{"formula": "zircon-type VLuO4", "sg": "I4_1/amd, tetragonal", "case": "+1.5% (001) biaxial strain", "xc": "PET-MAD-S 1.6 (machine-learned potential)", "E_strain [meV/atom]": 4.501, "direction-averaged in-plane stress σ_ip (positive for tension) [GPa]": 3.641}
{"formula": "Ni2CoFe5", "sg": "I4/mmm, tetragonal", "case": "-2% (001) biaxial strain", "xc": "MACE-MPA-0 (machine-learned potential)", "E_strain [meV/atom]": 5.559, "direction-averaged in-plane stress σ_ip (positive for tension) [GPa]": -4.102}
{"formula": "Nb2MoO8", "sg": "Cmm2", "case": "-3.6% uniaxial strain along [010]", "xc": "r²SCAN", "E_strain [meV/atom]": 17.28, "σ (uniaxial, tension positive) [GPa]": -10.51}
{"formula": "KCdCrBr6", "sg": "P312", "case": "+1% biaxial strain in the (0001) plane", "xc": "SevenNet-l3i5 (machine-learned potential)", "E_strain [meV/atom]": 0.775, "direction-averaged in-plane stress σ_ip (positive for tension) [GPa]": 0.356}
{"formula": "Hg3TeSe2", "sg": "Cmc21", "case": "-2% uniaxial strain along [001]", "xc": "r²SCAN", "E_strain [meV/atom]": 2.303, "σ (uniaxial, tension positive) [GPa]": -1.137}
{"formula": "HgPtF6", "sg": "R-3, rhombohedral", "case": "uniaxial [0001] strain of +1.6%, laterally clamped", "xc": "r²SCAN", "E_strain [meV/atom]": 0.026, "σ (uniaxial, tension positive) [GPa]": 0.880}
{"formula": "Ni2Ru2MoTaSi6", "sg": "Cm, monoclinic", "case": "ε_[001] = +2%, uniaxial", "xc": "PET-OMAD-S (machine-learned potential)", "E_strain [meV/atom]": 1.977, "σ (uniaxial, tension positive) [GPa]": 2.193}
{"formula": "2H delafossite AlCuO2", "case": "[1-100], [0001] shear strain component = +2.25%", "xc": "rigid-ion Morse (force field)", "E_strain [meV/atom]": -0.445, "shear component of the stress tensor [GPa]": -0.621}
{"formula": "Mo2TiHfO10", "sg": "P-1, triclinic", "case": "ε_[001] = +0.8%, uniaxial", "xc": "SevenNet-l3i5 (machine-learned potential)", "E_strain [meV/atom]": 0.662, "σ (uniaxial, tension positive) [GPa]": 1.615}
{"formula": "Cd7Se3Te4", "sg": "R3m, rhombohedral", "case": "[1-100], [0001] shear strain component = +1.2%", "xc": "r²SCAN", "E_strain [meV/atom]": 0.186, "shear component of the stress tensor [GPa]": 0.152}
{"formula": "CuCsAs", "sg": "C2/m, monoclinic", "case": "-0.5% (100) biaxial strain", "xc": "HSE", "remark": "doubtful: the k-mesh, or the interpolation on it, may be too coarse", "E_strain [meV/atom]": 0.352, "direction-averaged in-plane stress σ_ip (positive for tension) [GPa]": -0.330}
{"formula": "LaSO", "sg": "Cmce, orthorhombic", "case": "-1.2% (010) biaxial strain", "xc": "GGA-PBEsol", "E_strain [meV/atom]": 3.072, "direction-averaged in-plane stress σ_ip (positive for tension) [GPa]": -2.098}
{"formula": "Al2GaP3", "sg": "P3m1, trigonal", "case": "ε_[0001] = +1.6%, uniaxial", "xc": "MACE-MPA-0 (machine-learned potential)", "E_strain [meV/atom]": 2.393, "σ (uniaxial, tension positive) [GPa]": 2.308}
{"formula": "Sn2Rh", "sg": "Cmce, orthorhombic", "case": "ε_[100] = -1%, uniaxial", "xc": "PET-MAD-S 1.6 (machine-learned potential)", "E_strain [meV/atom]": 0.818, "σ (uniaxial, tension positive) [GPa]": -1.308}
{"formula": "CoZrGe", "sg": "Pnma, orthorhombic", "case": "+0.5% (001) biaxial strain", "xc": "MACE-MPA-0 (machine-learned potential)", "E_strain [meV/atom]": 0.567, "direction-averaged in-plane stress σ_ip (positive for tension) [GPa]": 1.137}
{"formula": "Mg2SnSe4", "sg": "Fd-3m", "case": "+1.6% biaxial strain in the (001) plane, other dimensions held", "xc": "HSE", "E_strain [meV/atom]": 4.979, "direction-averaged in-plane stress σ_ip (positive for tension) [GPa]": 2.030}